First-principles data

LaF3(0001) slab, reaction La(dmae)* + 2 F* → La vacancy + LaF2(dmae)(g) (dmae = 2-dimethylaminoethoxide) at a top La atom (originally bonded to 9 F), cell area 1.33 nm² by rev-vdW-DF2//r²SCAN+rVV10 (remark: not checked against measurements) -> E_des(etch product) 5.52 eV
HfF4 (100) with one HfF4 unit added, reaction Hf(CH3)* + 3 F* → HfF3(CH3)(g) at the added Hf atom (originally bonded to 6 F), cell area 1.52 nm² by rev-vdW-DF2//r²SCAN+rVV10 (remark: not checked against measurements) -> E_des(etch product) 1.27 eV
InF3(01-12) slab, reaction InBr2* + F* → In vacancy + InFBr2(g) at a top In atom (originally bonded to 6 F), cell area 1.17 nm² by ωB97M-V//r²SCAN+rVV10 (remark: not checked against measurements; a state may be metastable) -> E_des(etch product) 3.72 eV
CoCl2(10-14) slab, reaction Co(Me2amd)2* → Co vacancy + Co(Me2amd)2(g) (Me2amd = N,N'-dimethylacetamidinate) at a top Co atom (originally bonded to 5 Cl), cell area 1.49 nm² by HSE06-D3(BJ)//r²SCAN+rVV10 (remark: not checked against measurements; another spin state is close in energy) -> E_des(etch product) 3.17 eV